Computed values

transition-state theory on HSE06-D3(BJ)//r2SCAN+rVV10 run on methylated amorphous SiO2 (a model of SiOCH), with 2.8 Si-CH3 and 1.4 OH per nm², reaction OH* + OctPO3H2 → C8H18O3P* + H2O (OctPO3H2 = octylphosphonic acid), 2.90 nm² cell, gas at 10 Pa (remark: r2SCAN+rVV10 missed its lab check on sticking probabilities; one patch of a glass that a learned potential made; the slab may have a lower form) finished: Arrhenius activation energy of the reaction from the adsorbed state (250 °C) = 0.87 eV, log10 of the rate constant of the reaction from the adsorbed state in s⁻¹ (250 °C) = 3.2, log10 of the reverse rate constant in s⁻¹ (250 °C) = 7.8, log10 of the reaction probability per collision (250 °C) = -3.0
transition-state theory on rev-vdW-DF2//r2SCAN+rVV10 run on bare Mo(110), reaction MoCp2H2 → MoH(C5H5)2* + H* (MoCp2H2 = bis(cyclopentadienyl)dihydridomolybdenum), 1.12 nm² cell, gas at 10 Pa (remark: this method missed its lab check on sticking probabilities; a lower path may exist; the adsorbed molecule has a nearly broken bond; the saddle may be that of another motion) finished: Arrhenius activation energy of the reaction from the adsorbed state (250 °C) = 0.28 eV, log10 of the rate constant of the reaction from the adsorbed state in s⁻¹ (250 °C) = 10.2
transition-state theory on rev-vdW-DF2//r2SCAN+rVV10 run on bare Cu(111) slab, reaction HfCl4 → HfCl3* + Cl* at a full inhibitor layer of pyridine (bound by pyridine → C5H4N* + ½ H2; 4.7 per nm²), less one molecule per cell,, 1.48 nm² supercell, gas pressure 10 Pa (remark: not checked against measurements; from a constrained structure, not a true saddle; the inhibitors move aside, over an unknown barrier; the top may be a constrained point on the way into the layer; with estimated vibrations) finished: Arrhenius activation energy of the reaction from the adsorbed state (250 °C) = 0.21 eV, log10 of the rate constant of the reaction from the adsorbed state in s⁻¹ (250 °C) = 11.5, log10 of the forward rate per site in s⁻¹, ignoring the reverse reaction (250 °C) = 2.5
transition-state theory on r2SCAN+rVV10 run on amorphous Si₃N₄ with surface densities of 4.3 NH₂ and 4.3 NH per nm², reaction NH2* + aniline → NHPh* + NH3, 1.16 nm² supercell, gas pressure 10 Pa (remark: this method missed its lab check on sticking probabilities; its edge-sharing tetrahedra may be unusually reactive; one patch of a glass that a learned potential made; the adsorbed and transition states count from slightly different forms of the surface; the slab has a lower form; with estimated vibrations) finished: Arrhenius activation energy of the reaction from the adsorbed state (250 °C) = 1.80 eV, log10 of the prefactor of the reaction from the adsorbed state in s⁻¹ (250 °C) = 11.6, log10 of the rate constant of the reaction from the adsorbed state in s⁻¹ (250 °C) = -5.7